Calculated properties

compound, symmetry, case, functional, remark, result
Ca3MgO, Pm-3m, on the lattice of Ba3MgO, GGA-PBEsol, -, mean distance to the nearest neighbour 2.975 Å; mean distance from the Ca site to its 2 nearest neighbours 2.748 Å
orthorhombic Ga₄NP₂As, Pmm2, -, HSE06, -, calculated smallest direct gap 1.013 eV
tetragonal CoSr₂O₂Cl₂, I4/mmm, -, BLYP, -, volume 19.4 Å³ per atom
Cs2SiH6, Fm-3m, -, AM05, -, elastic constant C44 8.63 GPa; Poisson's ratio (Hill average) 0.253; longitudinal speed of sound in a polycrystal 2.878 km/s; transverse speed of sound in a polycrystal 1.655 km/s; elastic Debye temperature 213.2 K
monoclinic In₆N₂AsPSb₂, Cm, -, MS1, -, density of states within about 0.4 eV of the Fermi level 0.167 states/eV per atom
orthorhombic Cu₂SiS₂Te, Imm2, -, LDA, -, formation energy -0.39 eV per atom
cubic AlCoRuHf, F4̄3m, -, MACE-MPA-0 (machine-learned potential), -, lowest optical phonon at the zone centre (negative if imaginary) 173.1 cm⁻¹
Zn2SnSiSbP3, P1, -, evGW0@r²SCAN, -, calculated band gap 1.56 eV
hexagonal In₃RhSc₃Si₂, P6̄2m, -, PET-OMAD-S (machine-learned potential), without LO-TO splitting, highest zone-center phonon 319 cm⁻¹
LaAgZnGa2, I-4m2, -, PET-OMat-S (machine-learned potential), -, volume 20.8 Å³ per atom
cubic Fe₇Co, Fm3̄m, -, LDA (VWN), doubtful, magnetic moment 0.00 μB per atom
NiCu5, P2/m, -, HSE06, -, density of states within about 0.2 eV of the Fermi level 0.266 states/eV per atom